Calculations on the gas-phase reaction VBr4 + H2O → VBr3(OH) + HBr with PBE0-D3(BJ) (remark: not checked against measurements; the barrier from the reactants' complex may be much higher) yield an enthalpy of activation at 298 K (one step, relative to separated reactants) of 38.0 kJ mol⁻¹ and a S(TS) − ΣS(separated reactants) at 298 K and 1 bar, one step of -135 J/(mol K).

With r2SCAN ΔSCF on r2SCAN+rVV10 geometries, we obtain for a C atom (in C4H9Cl2HfO; bonded to 3 H and C; one of 3 alike) of the adsorbed product of the step O-HfCl3* + tBuOH → O-HfCl2(OtBu)* + HCl (earlier: HfCl4 binds at O-H and loses Cl as HCl) on α-cristobalite SiO₂(101) slab with single (Q3) silanols at a coverage of 4.9 nm⁻² (coverage 0.61 × 10¹⁴ cm⁻²) (remark: its lab check passed, but had no case like this; the product may have lower forms) a C 1s binding energy (referenced to the vacuum level of the adsorbate-free surface, calibrated to one measured line) of 290.10 eV.

With rev-vdW-DF2, we obtain for CHNHC on the (111) surface of iridium (remark: this method missed its lab check) an energy of formation from CH₄(g), NH₃(g) and H₂(g) of 2.66 eV.

Calculations on breakdown of CH₃NH already adsorbed on Si/Ti-terminated Ti₅Si₃(0001) into CH₃* and NH* with harmonic transition-state theory on r2SCAN+rVV10//rev-vdW-DF2 (remark: the same calculation in rev-vdW-DF2 missed its lab check on barriers; run without spin, with rev-vdW-DF2's change with spin added; the program warned about an electronic state) yield a 200 °C forward rate constant, log10(k/s⁻¹) of 4.7, a 300 °C forward rate constant, log10(k/s⁻¹) of 6.2, a 400 °C forward rate constant, log10(k/s⁻¹) of 7.3 and a log10 of the backward rate constant in site⁻¹ s⁻¹ at 300 °C and unit coverages of -13.4.

With r2SCAN+rVV10, we obtain for an unsupported (111) nanosheet comprising 5 cationic layers of orthorhombic Pca21-HfO₂ (top and bottom surfaces each with 5 adsorbed H₂O per 45 Å² cell, polar direction c) (remark: not checked against measurements; includes the effect of the field from its faces' net charge) a half the slab's total excess 2D stress along the 7.11 Å lattice vector (tensile positive) of -1.62 N/m, an excess in-plane normal force per unit width per face perpendicular to the 7.11 Å cell edge (positive in tension) of -0.32 N/m and a per-face excess shear stress magnitude along the 7.11 Å cell vector of 0.42 N/m.

Calculations on Au_Mg in cubic MgO (magnesium monoxide) (No. 225) (in the q = -1 charge state) with HSE06 (partly with r2SCAN force constants) + T-matrix (remark: not checked against measurements; the defect's scattering is probably a little low; a weak resonance can come from the cell's size) yield a resonant frequency of phonon–defect scattering of 1.8 THz.

With r2SCAN ΔSCF, we obtain for B on Si's site next to O on C's site in 4H-SiC (P63mc) (4H polytype, charge +1, on the Si site with 4 C at 1.88 to 1.89 Å and the C site with 4 Si at 1.88 to 1.90 Å, atom: O with 3 Si at 1.84 to 1.85 Å, part of the defect) (remark: such values missed their lab check) an O 1s core-level shift with respect to O_C in the +2 charge state of -0.71 eV, an initial-state O 1s binding-energy shift with respect to the O_C defect with charge +2 of -1.22 eV and an O 1s XPS shift due to final-state effects (referenced to oxygen substituting for carbon in the +2 charge state) of 0.51 eV.

Calculations on the reaction Si-C + NH3 → Si-NH2 + H-C of one molecule with one Si-C bond in hydrogenated amorphous silicon carbonitride (SiCN:H) with 39% H (modelled as Si36N22C28H54) (at one 1.85 Å bond picked as typical, with the attacked Si bonded to 1 N and 3 C, and the leaving C to 1 H and 3 Si at angles of 104°, 111° and 116° to the bond) with transition-state theory on r2SCAN+rVV10 (remark: not checked against measurements; the glass is a bond-switching model; may be several orders of magnitude too high; no tunnelling or back reaction) yield a lg k at 25 °C (rate constant k in s⁻¹, reactant molecule already beside the bond) of -50.1 and a log₁₀ of the pseudo-first-order rate constant per bond in s⁻¹, in equilibrium with gas at 1 bar and 25 °C of -50.2.

Calculations on the gas-phase reaction GaCl2(NH2) → GaCl2 + NH2 with PBE0-D3(BJ) yield a length of the Ga-N bond to the dissociating ligand before dissociation of 1.783 Å, a cumulative Wiberg-Mayer bond order of the leaving ligand to the remaining fragment of 1.02, a relaxed stretching force constant of the bond being broken of 329 N/m, a q_Bader(leaving ligand) in the reactant of -0.49 e and a vertical bond dissociation energy, electronic energy only of 371 kJ mol⁻¹.

With transition-state theory on optB88-vdW//r2SCAN+rVV10, we obtain for the reaction [C2H3O2]* + WCl5 → Cl* + [C2H3O2]WCl4 at a full inhibitor layer of acetic acid (bound by AcOH + NH2* → C2H3O2* + NH3; 4.3 per nm²) on a-Si₃N₄ slab terminated by NH₂ (4.3 nm⁻²) and NH (4.3 nm⁻²) (10 Pa gas pressure, 1.16 nm² cell) (remark: not checked against measurements; its edge-sharing tetrahedra may be unusually reactive; one patch of a glass that a learned potential made; the slab has a lower form; with estimated vibrations) a log10 of the net turnover frequency in s⁻¹ at 250 °C, neglecting competing reactions of -2.7, a log10 of the net turnover frequency in s⁻¹ at 400 °C, neglecting competing reactions of -2.2 and a log10 of the net turnover frequency in s⁻¹ at 550 °C, neglecting competing reactions of -1.9.

Calculations on CH₃NH₂* on Al-terminated Al₃Ti(110) with rev-vdW-DF2 yield a minimum adsorbate–surface N–Al distance of 2.08 Å, a C-H bond length of the adsorbed species of 1.10 Å, a C-N bond length of the adsorbed species of 1.49 Å and a N-H bond length of the adsorbed species of 1.03 Å.

Calculations on tetragonal (P42/nmc) HfO₂ with Ce on 6.25% of the cation sites, the dopants occupying adjacent cation planes in turn, normal to the c axis of the polar phase (no applied stress or strain, modeled with a Hf₃₀Ce₂O₆₄ cell) with DFT-HSE06 (remark: not checked against measurements) yield a calculated band-gap energy (counting any defect levels) of 4.29 eV.